Computed values

N12-SX gives FeAl6 (Cmcm, No. 63) an electronic DOS in a window of about ±0.4 eV centered on the Fermi energy of 0.233 states/eV per atom.

HSE06 predicts that Ti7VC4 (R3m, No. 160) has an electronic DOS in a window of about ±0.4 eV centered on the Fermi energy of 0.420 states/eV per atom.

PBEsol predicts that the neutral point defect Sr(i) in Ba3Sr2Ca (Cmmm, No. 65) (periodic cell with 24 atoms) has an electronic DOS in a window of about ±0.4 eV centered on the Fermi energy of 1.430 states/eV per atom.

r2SCAN gives Mg2ScWO6 (R3, No. 146) an electronic DOS in a window of about ±0.4 eV centered on the Fermi energy of 0.554 states/eV per atom.

SOGGA gives the point defect Al(Si) (4-fold site) in Ba2MgAu4Si3 (P-4m2, No. 115) (substituted fraction x = 1/12) an electronic DOS in a window of about ±0.4 eV centered on the Fermi energy of 0.445 states/eV per atom.

HSE12s predicts that a neutral Ga vacancy in InGa2Te4 (I-4) (35-atom cell) has an electronic DOS in a window of about ±0.4 eV centered on the Fermi energy of 0.252 states/eV per atom.

r2SCAN predicts that the point defect Fe(Cu) (site 1 of 5) in Co3Ni2Cu5 (P3m1, No. 156) (dopant: Fe, 20%) has an electronic DOS in a window of about ±0.4 eV centered on the Fermi energy of 0.709 states/eV per atom, an electron spin polarization in an energy window around EF of -59.03 %, a total spin magnetic moment of the cell of 9.834 Bohr magnetons and a largest atomic spin magnetic moment of 2.907 Bohr magnetons.

revTPSS gives WPt3Ag2 (P4/mmm, No. 123) an electronic DOS in a window of about ±0.4 eV centered on the Fermi energy of 0.602 states/eV per atom.

optPBE-vdW gives Sc3RuCoAlGa3 (P-6, No. 174) an electronic DOS in a window of about ±0.4 eV centered on the Fermi energy of 0.601 states/eV per atom and a mixing energy relative to Sc3RuCoGa4 and Sc3RuCoAl4 in the P-6 structure of 29.76 meV atom⁻¹.

r2SCAN gives the point defect Ti(Y) in LaYRu2Zn (Cm, No. 8) (substituted fraction x = 1/6) an electronic DOS in a window of about ±0.4 eV centered on the Fermi energy of 0.713 states/eV per atom.

PBEsol gives the point defect Se(P) in neptunium monophosphide (Fm-3m, No. 225) (dopant: Se, 25%) an electronic DOS in a window of about ±0.4 eV centered on the Fermi energy of 2.995 states/eV per atom, an electron spin polarization in an energy window around EF of 84.39 %, a total spin magnetic moment of the cell of 15.01 Bohr magnetons and a largest atomic spin magnetic moment of 3.298 Bohr magnetons.

HISS gives C substituting for N in SrIrBN (P4/nmm) (1 in 8) an electronic DOS in a window of about ±0.4 eV centered on the Fermi energy of 0.282 states/eV per atom.